Simulation summary

| crystal | symmetry | system | method | remark | result |
|---|---|---|---|---|---|
| zinc blende gallium(III) nitride (110) surface | No. 216 | 4.8 Å thick film | Tersoff (force field) | - | surface energy 2.2 J m-2 |
| HfMoSi | Pnma | - | DFT-PBE | - | cell volume per atom 17 Å³ per atom |
| BaSr$_3$Pb$_4$ | No. 8 | - | PET-OMat-S (machine-learned potential) | - | cell volume per atom 39 Å³ per atom |
| zirconium mononitride (10$\bar{1}$0) surface | No. 194 | 11.0 Å thick film | DFT-PBE | doubtful: it includes the strain energy of another functional's geometry | surface energy 2.2 J m-2 |